Computed values

MgZn5SeTe5 (space group P3m1), Sb substituting for Mg, 1 in 4; r²SCAN; lattice parameter along the a axis 4.325 Å; cell length c 21.25 Å; average distance from the dopant site to its 4 nearest neighbors 2.930 Å; lattice volume change on a per-atom basis 1.516 %
Bi3Sb3S4Te5 (space group P1); rVV10; lattice parameter along the a axis 4.273 Å; unit-cell edge length b 10.20 Å; cell length c 11.27 Å
Ca5InGa2 (space group Fmmm); r²SCAN; lattice parameter along the a axis 11.40 Å; unit-cell edge length b 11.40 Å; cell length c 14.97 Å
zinc blende BeS, point defect Bi_{Be}, doped with 6.25% bismuth; r²SCAN; lattice parameter along the a axis 4.976 Å; average distance from the dopant site to its 4 nearest neighbors 2.651 Å; lattice volume change on a per-atom basis 6.480 %
Fe2AgS3 (space group Cmce), point defect N_{S} (4-fold site), 1 of 12 replaced; r²SCAN; lattice parameter along the a axis 10.60 Å; unit-cell edge length b 6.289 Å; cell length c 12.46 Å; average distance from the dopant site to its 2 nearest neighbors 1.696 Å; lattice volume change on a per-atom basis -3.889 %
SrHf3As4 (space group P6_3/mmc), point defect Sc_{Hf} (site 2 of 2), 1 of 18 replaced; r²SCAN; lattice parameter along the a axis 3.908 Å; cell length c 26.59 Å; average distance from the dopant site to its 6 nearest neighbors 2.737 Å; lattice volume change on a per-atom basis 0.219 %
SnPtS2Se2 (space group C2), point defect Ga_{Sn}, doped with 25% gallium; r²SCAN; lattice parameter along the a axis 8.356 Å; unit-cell edge length b 8.423 Å; cell length c 5.021 Å; average distance from the dopant site to its 6 nearest neighbors 2.882 Å; lattice volume change on a per-atom basis -3.256 %
Cu4CrSe4 (space group I-42m), point defect In_{Cr}, 1 of 4 replaced; GGA-PBEsol; lattice parameter along the a axis 5.515 Å; cell length c 11.26 Å; average distance from the dopant site to its 4 nearest neighbors 2.599 Å; lattice volume change on a per-atom basis 2.031 %
ZrAgZn2 (space group Fm-3m); r²SCAN; lattice parameter along the a axis 6.427 Å
L21 HfAu2In, point defect Zn_{In}, 1 of 8 replaced; r²SCAN; lattice parameter along the a axis 6.711 Å; average distance from the dopant site to its 8 nearest neighbors 2.776 Å; lattice volume change on a per-atom basis -1.066 %
Rb2MgMnF6 (space group Fm-3m), point defect In_{Mg}, 1 of 4 replaced; r²SCAN; lattice parameter along the a axis 8.423 Å; average distance from the dopant site to its 6 nearest neighbors 2.227 Å; lattice volume change on a per-atom basis 5.148 %
TiWCo3Al3 (space group P-4m2); r²SCAN; lattice parameter along the a axis 3.758 Å; cell length c 7.694 Å